Task: estimate the r²SCAN+rVV10 result for a Nb3Ge(100)/Ta2C(0001) junction.
Answer: work of separation 4.88 J/m², smallest cross-interface atomic separation 2.73 angstrom and ΔΦ (Nb3Ge relative to Ta2C) -0.95 eV

Q: What does r²SCAN+rVV10 give for Pt(111)/Si3N4(0001) (β-silicon nitride type) (remark: this method failed its lab check)?
A: The work of separation is 2.44 J/m², the adhesion energy Wad (capped at twice the metal's surface energy) is 2.44 J/m² and the wetting angle is 81 degrees.

Q: What does r²SCAN+rVV10 give for Rh(111)/rutile-structured ZnF2(110) (remark: this method failed a lab check: a work of adhesion's change between two substrates)?
A: The work of separation is 0.82 J/m², the adhesion energy Wad (capped at twice the metal's surface energy) is 0.82 J/m² and the wetting angle is 134 degrees.

Task: estimate the r²SCAN+rVV10 result for a Mo3Si(110)/P2O5(100) junction (remark: this method failed a lab check: work of separation).
Answer: work of separation 1.72 J/m²

Task: estimate the r²SCAN+rVV10 result for I4/mcm BaTe2(100) on I-42m Cu2CdSnTe4(101).
Answer: work of separation 0.71 J/m², smallest cross-interface atomic separation 2.84 angstrom and interfacial dipole shift -0.75 eV

Q: What does r²SCAN+rVV10 give for a Mo2B(001)/CuSbS2(001) junction (remark: this method failed a lab check: work of separation)?
A: The work of separation is 3.06 J/m².

Task: estimate the r²SCAN+rVV10 result for a HgF2(110)/SrTa2O6(100) junction.
Answer: work of separation 1.54 J/m², smallest cross-interface atomic separation 1.97 angstrom and interfacial dipole shift -0.61 eV

Task: estimate the r²SCAN+rVV10 result for an Ir(100)/ScAlN2(110) [wurtzite (10-10)] junction (remark: this method failed a lab check: work of separation).
Answer: work of separation 3.21 J/m²

Task: estimate the r²SCAN+rVV10 result for Pm-3m TiRe(110) on R-3 MnTiO3(10-14) (remark: this method failed a lab check: work of separation).
Answer: work of separation 2.34 J/m²

Q: What does r²SCAN+rVV10 give for a SrTe(100)/AlSb(110) junction?
A: The work of separation is 0.30 J/m², the smallest cross-interface atomic separation is 2.77 angstrom and the interfacial dipole shift is -1.04 eV.

Task: estimate the r²SCAN+rVV10 result for Pnma Co2Si(001) on P63/mmc Zr2InN(0001).
Answer: work of separation 4.43 J/m², smallest cross-interface atomic separation 2.29 angstrom and ΔΦ (Co2Si relative to Zr2InN) 0.22 eV

Q: What does r²SCAN+rVV10 give for a Sm2O2Te(103)/AlInP2(100) [zincblende (110)] junction?
A: The work of separation is 0.96 J/m², the smallest cross-interface atomic separation is 1.83 angstrom and the interfacial dipole shift is -1.63 eV.